Mn4NaGe2 [P4/nmm, #129] was studied in r²SCAN, where its bulk modulus equals 42 GPa.
Pd2Ta3Hg6S6 [P321, #150] was studied in r²SCAN, where its atomic volume equals 20 Å3/atom.